Simulation summary

With r2SCAN+rVV10, we obtain for cubic CaH2 (space group Fm-3m) a softest optical mode frequency at q = 0 (negative if unstable) of 696.0 1/cm.
Calculations on monoclinic HfPtS4 (space group P2/m) ((100) biaxial strain, ε = -2.4%) with PBE+D3(BJ) yield a softest optical mode frequency at q = 0 (negative if unstable) of -87.27 1/cm.
With PBE+D3(BJ), we obtain for trigonal Mo2S3Se (space group P3m1) ([11-20] axis strained by +1%, remaining dimensions unchanged) a softest optical mode frequency at q = 0 (negative if unstable) of 34.05 1/cm.
With rVV10, we obtain for triclinic PdPtTe4O10 (space group P-1) a softest optical mode frequency at q = 0 (negative if unstable) of 66.49 1/cm.